Computed values

At the PBEsol on HSE06 geometries level, C on Al's site next to Ge on Al's site in alpha-Al2O3 (R-3c) (charge -1, spin 1/2, about C3 symmetry) (remark: this charge is never the stable one) shows a net unpaired spin on all aluminum atoms combined of 0.03 electrons, a net unpaired spin on all carbon atoms combined of 0.03 electrons, a net unpaired spin on all germanium atoms combined of 0.43 electrons and a net unpaired spin on all oxygen atoms combined of 0.51 electrons. At the r2SCAN on HSE06 geometries level, Be on Al's site next to Be on Al's site in wurtzite AlN (P63mc) (charge -1, spin 1/2, about Cs symmetry) shows a net unpaired spin on all aluminum atoms combined of 0.01 electrons, a net unpaired spin on all beryllium atoms combined of 0.00 electrons and a net unpaired spin on all nitrogen atoms combined of 0.99 electrons.